{"compound": "ordered ZnSnSb0.5P1.5", "space_group": "C2, no. 5", "method": "r2SCAN+rVV10", "F_vib(50 K) [meV per atom]": 36, "F_vib(100 K) [meV per atom]": 32, "F_vib(200 K) [meV per atom]": 13, "F_vib(298 K) [meV per atom]": -16, "F_vib(600 K) [meV per atom]": -145, "F_vib(1000 K) [meV per atom]": -376}
{"compound": "In2BiAs", "space_group": "I-42d, no. 122", "method": "r2SCAN+rVV10", "F_vib(50 K) [meV per atom]": 20, "F_vib(100 K) [meV per atom]": 12, "F_vib(200 K) [meV per atom]": -17, "F_vib(298 K) [meV per atom]": -57, "F_vib(600 K) [meV per atom]": -226, "F_vib(1000 K) [meV per atom]": -510}
{"compound": "Ni", "method": "r²SCAN", "F_vib(50 K) [meV per atom]": 39, "F_vib(100 K) [meV per atom]": 37, "F_vib(200 K) [meV per atom]": 24, "F_vib(298 K) [meV per atom]": 1, "F_vib(600 K) [meV per atom]": -112, "F_vib(1000 K) [meV per atom]": -321}
{"compound": "Li3Fe2(PO4)3", "space_group": "R-3", "method": "r2SCAN+U", "F_vib(50 K) [meV per atom]": 90, "F_vib(100 K) [meV per atom]": 89, "F_vib(200 K) [meV per atom]": 82, "F_vib(298 K) [meV per atom]": 70, "F_vib(600 K) [meV per atom]": 0.0, "F_vib(1000 K) [meV per atom]": -145}
{"compound": "Na2Cu2ZrS4", "space_group": "C2/m, no. 12", "method": "r²SCAN", "F_vib(50 K) [meV per atom]": 33, "F_vib(100 K) [meV per atom]": 29, "F_vib(200 K) [meV per atom]": 11, "F_vib(298 K) [meV per atom]": -18, "F_vib(600 K) [meV per atom]": -149, "F_vib(1000 K) [meV per atom]": -381}
{"compound": "CaB2C6", "space_group": "Fmm2, no. 42", "method": "r²SCAN", "F_vib(50 K) [meV per atom]": 142, "F_vib(100 K) [meV per atom]": 141, "F_vib(200 K) [meV per atom]": 137, "F_vib(298 K) [meV per atom]": 130, "F_vib(600 K) [meV per atom]": 84, "F_vib(1000 K) [meV per atom]": -19}
{"compound": "Ag2MgP2S6", "space_group": "C2/c, no. 15", "method": "r2SCAN+rVV10", "F_vib(50 K) [meV per atom]": 45, "F_vib(100 K) [meV per atom]": 42, "F_vib(200 K) [meV per atom]": 25, "F_vib(298 K) [meV per atom]": -1, "F_vib(600 K) [meV per atom]": -120, "F_vib(1000 K) [meV per atom]": -335}
{"compound": "YAuSnS3", "space_group": "Pnma, no. 62", "method": "r²SCAN", "F_vib(50 K) [meV per atom]": 30, "F_vib(100 K) [meV per atom]": 25, "F_vib(200 K) [meV per atom]": 2, "F_vib(298 K) [meV per atom]": -30, "F_vib(600 K) [meV per atom]": -174, "F_vib(1000 K) [meV per atom]": -424}